First-principles data

Crystal	Space group	System	Functional	Remark	Result
Sr2SeTe	R-3m	-	GGA-PBEsol	-	energy relative to the P4/mmm structure -25.67 meV/atom
GeZr2S3Se3	P3m1	(10-10) plane strained biaxially by -0.75%	r²SCAN+rVV10	doubtful: the gap is so narrow that the bands may be crossed or inverted	calculated band gap 0.10 eV